Simulation summary

interstitial hydrogen in amorphous InGaZnO4 quenched at 270 K/ps, 168-atom sample no. 1 by HSE06 (relaxed in HSE06) (remark: a learned potential made the glass; the activation energy is too high, to judge by measurements) → long-range migration barrier from the deepest site (charge +1) 1.44 eV